Computed values

* CF3CFC(O)CF(CF3)2 + F channel of gas-phase C6F12O dissociation, parent molecule: perfluoro(2-methyl-3-pentanone): B2GP-PLYP-D3(BJ)//ωB97X-D3(BJ) (remark: not checked against measurements) D_0 4.50 eV
* Si3H8 on (010)-oriented NiSi with a mixed Ni/Si terminating layer (crystal axes chosen so that b < a < c): rev-vdW-DF2 (remark: an adsorbate has partly split; some starts fell apart, so it may be short-lived) ΔE_ZPE upon adsorption 0.02 eV, net charge of the adsorbed species by Bader analysis 0.11 e, adsorption-induced work function shift Δφ for a surface area of 1.16 nm² per adsorbate -0.18 eV, highest harmonic vibrational frequency of the adsorbate 2148 1/cm
* pristine RuAl(110), O atom (bonded to C and Si, and to Ru of the surface) of intact adsorbed Si(OEt)4, θ = 1.00 nm⁻²: r²SCAN ΔSCF on r²SCAN+rVV10 geometries (remark: its lab check passed, but had no case like this; at best metastable, as a reacted form is lower) O 1s core-electron binding energy (CEBE) from E_F on a scale anchored to one measured line 531.93 eV
* β-gallium oxide (C2/m), carbon interstitial (C_i), μ_tot(q = -1) = 1 μB, μ_tot(q = -2) = 0 μB: HSE06 (remark: the host also self-traps holes; such barriers missed their lab check, and real ones can be far lower) Marcus barrier height for hole trapping at the defect with charge -2 1.33 eV
* amorphous InGaZnO4 with 6.9 OH per nm², reaction O-H* + O-Zr(NMe2)3* → (O)2Zr(NMe2)2* + HNMe2 (later ligand exchange; following O-H* + Zr(NMe2)4 → O-Zr(NMe2)3* + HNMe2; the grafted Zr is bonded to one O and one OH of the surface), 1.16 nm² cell: rev-vdW-DF2//r²SCAN+rVV10 (remark: r2SCAN+rVV10 missed its lab check on barriers; a lower path may exist; may be largely strain; one patch of a glass that a learned potential made; the saddle may be that of another motion) E_a from an intermediate 0.03 eV
* TaSi2 (P6222), interstitial Au: r²SCAN (remark: not checked against measurements) Au defect formation energy (reference: elemental bulk Au) 4.72 eV
* reaction H2O* + O* → 2 OH* on Ru(0001) precovered with 11.8 O per nm², slab area 1.02 × 10⁻¹⁴ cm² per cell: harmonic transition-state theory on r²SCAN+rVV10//rev-vdW-DF2 (remark: the same calculation in rev-vdW-DF2 missed its lab check on clean surfaces' barriers) base-10 logarithm of the per-site reverse rate constant in s⁻¹ at 300 °C and unit coverages 9.7
* Si-doped orthorhombic Pbcn HfO2 with 6.25% of cation sites doped, Hf30Si2O64 SQS supercell, one configuration, matched to the polar phase's (001) plane at 0% biaxial strain, own lowest-energy orientation: PBEsol (remark: not checked against measurements) short lattice constant of the pseudocubic cell 4.988 Å, pseudocubic lattice parameter b_pc, with a_pc ≤ b_pc ≤ c_pc 5.265 Å, largest of the three pseudocubic cell lengths 5.520 Å
* OH⁻ + RhCl fragmentation channel of gas-phase RhCl(OH)⁻: ωB97M-V//ωB97X-D3(BJ) (remark: not checked against measurements) ΔE_diss(0 K) 3.83 eV
* OH-terminated amorphous SiO2 (4.1 OH nm⁻²), reaction Mo(CO)6 → Mo(CO)5* + CO at a full inhibitor layer of methanesulfonic acid (bound by MeSO3H + OH* → CH3SO3* + H2O; 3.4 per nm²), A = 1.45 nm², P = 10 Pa: transition-state theory on rev-vdW-DF2//r²SCAN+rVV10 (remark: not checked against measurements; one patch of a glass that a learned potential made; the slab has a lower form; with estimated vibrations) log10 of the net rate per site in s⁻¹ at 150 °C, ignoring competing reactions -21.1, log10 of the net rate per site in s⁻¹ at 250 °C, ignoring competing reactions -17.2, log10 of the net rate per site in s⁻¹ at 350 °C, ignoring competing reactions -14.4
* OH-terminated amorphous HfO2 (6.7 OH nm⁻²), reaction O-H* + Hf(NO3)4 → O-Hf(NO3)3* + HNO3, 1.19 nm² of surface per supercell: rev-vdW-DF2//r²SCAN+rVV10 (remark: r2SCAN+rVV10 missed its lab check on barriers; one patch of a glass that a learned potential made) E_TS − E(separated reactants) -1.14 eV
* reaction Ir(cyclo[C(CHCH3)CHCHCHCH])(cod)* → Ir(cod)* + cyclo[C(CHCH3)CHCHCHCH]* on Si-terminated IrSi(011) (axes b < a < c), cod: 1,5-cyclooctadiene: r²SCAN+rVV10//rev-vdW-DF2 (remark: the same calculation in rev-vdW-DF2 missed its lab check; no saddle was found on the path) E_max(proposed path) − E(adsorbed reactant) 0.35 eV
* aqueous-phase conversion of [Ga(H2O)6]³⁺ to [GaF(H2O)5]²⁺ by coordination of F⁻ and loss of H2O: r²SCAN-D4/SMD//B3LYP-D4 with 12 explicit outer waters (remark: the same calculation in ωB97M-V/SMD missed its lab check; the method's mean absolute error on like measurements is 1.9 log units) log10 of the complex formation constant at 25 °C 6.7
* amorphous 2:1:2 indium-gallium-zinc oxide, In atom (with a share of the trapped electrons; neighbours O at 2.13, 2.17, 2.24 and 2.41 Å; nearest metal Zn at 2.53 Å; 2.88 Å from the defect) at interstitial H (charge -1; as a hydroxyl; nearest metals Zn at 2.6 Å, In at 2.7 Å, In at 2.7 Å, Zn at 2.9 Å and In at 2.9 Å): r²SCAN (remark: such values missed their lab check, which had only other elements; a learned potential made the glass; it may ionize in a larger cell; metals trap two of the electrons, and in HSE06 such forms are almost never as stable as charge +1) C_Q(¹¹⁵In) -301 MHz, EFG asymmetry parameter η 0.12
* layered hexagonal AlN doped with 50 cat% Sc, held flat, on a wurtzite-phase (0001) template at 0% epitaxial strain, single quasirandom Al24Sc24N48 supercell: r²SCAN+rVV10 (remark: not checked against measurements) a-axis lattice constant 3.385 Å, unit-cell dimension along the c axis 4.458 Å
* Mg at the Σ5 (001) twist grain boundary in fcc Rh, most stable site, one solute atom per 0.72 nm²: r²SCAN distance from the Mg solute to the nearest Rh atom 2.77 Å, Bader charge of the Mg solute 1.61 e, Voronoi polyhedral volume of the Mg solute atom 15.7 Å3
* F-terminated Si(100)-(2×1) (one F per dimer atom), etch step (*Si)2(*SiF)Si• + CF3I(g) → (*Si)2(*SiF)SiI + CF3(g) (the dangling bond taking I from CF3I), simulation box with 1.18 nm² in-plane area: HSE06-D3(BJ)//r²SCAN+rVV10 with a ωB97M-V cluster correction (remark: r2SCAN+rVV10 missed its lab check on barriers; no saddle was found; semilocal DFT tends to lower or remove radicals' barriers) largest forward energy span between any two states of the reaction profile, including desorption 0.09 eV
* gas-phase reaction AlH2Cl → AlH2 + Cl: r²SCAN+rVV10//PBE0-D3(BJ) (remark: not checked against measurements) molar enthalpy of reaction at 298 K 494.7 kJ mol⁻¹
* perovskite-phase SrHfO3 with 2 scandium substituted for hafnium and 1 oxygen vacancy for every 8 formula units, most stable of the arrangements considered, mechanically free, symmetry Pm, pseudocubic a, b, c from shortest to longest: PBEsol on r²SCAN+rVV10 geometries (remark: not checked against measurements) average BEC of Sr along a 2.53 e, average Z*_bb(Sr) 2.45 e, ⟨Z*_cc⟩ of Sr 2.50 e, average BEC of Hf along a 5.71 e, average Z*_bb(Hf) 5.60 e, ⟨Z*_cc⟩ of Hf 5.58 e
* a free-standing (001) film of 2 cation layers cut from tetragonal (P42/nmc) Hf0.5Zr0.5O2, indexed on a 3.6 × 3.6 × 5.2 Å cell, Hf and Zr in alternate planes, with 2 H2O taken up on each face per 26 Å² cell: one-shot HSE06 on r²SCAN+rVV10 orbitals and geometries (remark: not checked against measurements) energy of the parent bulk crystal relative to the bulk monoclinic (P21/c) phase 125.5 meV per cation
* gaseous Mo(NtBu)2H(StBu): PBE0-D3(BJ) μ 2.43 D, orbital energy of the HOMO -6.73 eV, computed HOMO-LUMO separation 5.00 eV, zero point energy 1009.1 kJ mol⁻¹, standard molar entropy S°_m(298 K) 647 J/(mol K), strongest IR band position (harmonic) 1270 1/cm
* gaseous CH2FCH=CH2⁺, doublet, cation of: 3-fluoropropene: ωB97X-D3(BJ) smallest carbon-hydrogen bond distance 1.086 Å, longest C–H bond distance 1.109 Å, shortest C–C bond distance 1.410 Å, maximum C-C bond length 1.455 Å, carbon–fluorine bond length 1.354 Å
* L12 ScIn3, after r2SCAN structural relaxation: PBEsol product of bulk resistivity and electron mean free path, ρ₀λ, for constant mean free path 10.8 ×10⁻¹⁶ Ω m²
* amorphous 4:2:3 indium-gallium-zinc oxide, O atom (bonded to 2 In and 2 Zn; 3.38 Å from the defect) at interstitial H (charge -1; as H on metal; nearest metals In at 1.7 Å, In at 2.4 Å, In at 3.1 Å, Zn at 3.3 Å and Zn at 3.6 Å): HSE06 on r²SCAN geometries (remark: such values missed their lab check; a learned potential made the glass; usually not the lowest form at this charge) electric quadrupole coupling constant C_Q of the O-17 nucleus -2.84 MHz